First-principles data

Calculations on the (010) surface of InGa4NAs4 [Cm] (7.8 Å film) with DFT-r2SCAN yield a CBM depth below vacuum of 3.88 eV.